polar o-ZrO2 co-doped on the cation sublattice with Mg (3.12%) and Mo (3.12%), stress-free, one quasi-random Zr30MgMoO64 cell; LDA; mean strain-clamped static permittivity, electronic plus ionic: 25.7; static relative permittivity ε_r along the long axis a at constant strain: 22.2; κ along b (static, fixed strain): 27.6; ε_c at fixed strain (static, polar axis): 27.3